| Compound | Space group | Case | Method | Remark | Result |
|---|---|---|---|---|---|
| double perovskite Sr2LuNbO6 | - | p-type carriers | r2SCAN with spin–orbit coupling | - | maximum S²σ/τ at 300 K 16 ×10¹⁰ W/(m K² s); maximum S²σ/τ at 600 K 20 ×10¹⁰ W/(m K² s); maximum S²σ/τ at 900 K 19 ×10¹⁰ W/(m K² s) |
| AgCuZnSnTe4 | I-4, no. 82 | n-type conduction | HSE06 with spin–orbit coupling | - | thermopower at 600 K for a doping level of 1e+18 cm⁻³ -204 μV/K; thermopower at 600 K for a doping level of 1e+19 cm⁻³ -255 μV/K; thermopower at 600 K for a doping level of 1e+20 cm⁻³ -112 μV/K |
| holmium oxide fluoride | R-3m, no. 166 | - | r2SCAN meta-GGA | - | electron polaron coupling constant α 4.65; electron polaron binding energy 307 meV; α_h 6.70; average LO phonon energy 62 meV |
| In3SiF7 | Cm | - | r2SCAN and r2SCAN+rVV10 | has imaginary modes | ε_∞ 3.86; RI 1.96; birefringence 0.160; below-bandgap Fresnel reflectance 0.106; electronic dipole polarizability 21.3 Å³ per formula unit; ω_LO,max 763 cm-1 |
| La2CoCrO6 | P21/c, no. 14 | calculated at 600 K | r2SCAN+U | - | frequency ω at which the normalized cumulative κ_L reaches 50% 62 cm-1; frequency ω at which the normalized cumulative κ_L reaches 90% 292 cm-1 |
| Ga5P3Te2S | Pmm2, no. 25 | calculated at 600 K | r2SCAN meta-GGA | - | lattice thermal conductivity κ_L in the a direction 7.8 W/m·K; phonon thermal conductivity along b 4.9 W/m·K; c-axis lattice thermal conductivity 4.1 W/m·K |
| LaRhIn | P-62m | - | r2SCAN meta-GGA | - | energy of the highest-frequency phonon mode 22 meV |
| olivine magnesium orthogermanate | - | - | r2SCAN meta-GGA | - | average linear TEC at T = 100 K 3.1 ppm/°C; average linear TEC at T = 200 K 7.5 ppm/°C; average linear TEC at T = 300 K 9.7 ppm/°C; average linear TEC at T = 400 K 10.8 ppm/°C; average linear TEC at T = 500 K 11.4 ppm/°C; average linear TEC at T = 700 K 12.0 ppm/°C |
| FeCO3 | C2/c | - | r2SCAN+U | - | maximum phonon wavenumber 1559 cm-1; frequency of the highest longitudinal optical (LO) mode at the Γ point 1559 cm-1; average phonon frequency 557 cm-1; Debye temperature θ_D from the average phonon frequency 1068 K; width of the widest forbidden frequency range between phonon bands 276 cm-1; E_ZPE 103.6 meV atom⁻¹ |
| potassium lanthanum tetraphosphate | P21, no. 4 | - | r2SCAN meta-GGA | - | powder SHG coefficient 0.25 pm/V; largest nonlinear optical coefficient d with fundamental and second harmonic polarised in the same direction 0.39 pm/V; nonlinear optical Miller delta δ_M 0.066 pm/V |
| Cd2P3Cl | C2/c, no. 15 | p-type carriers | HSE06 with spin–orbit coupling | - | thermopower at 300 K for a doping level of 1e+18 cm⁻³ 475 μV/K; thermopower at 300 K for a doping level of 1e+19 cm⁻³ 281 μV/K; thermopower at 300 K for a doping level of 1e+20 cm⁻³ 115 μV/K; thermopower at 300 K for a doping level of 1e+21 cm⁻³ 46 μV/K |
| CaLa2Ta2N6 | I4/mmm | - | HSE06 with spin–orbit coupling | - | intrinsic carrier concentration at 600 K 3.2e+16 cm⁻³; intrinsic carrier concentration at 900 K 7.6e+17 cm⁻³ |